Simulation summary

GGA-PBEsol gives Cs4GaVAs4 (space group I222, no. 23) a formation energy per atom of -0.46 eV per atom.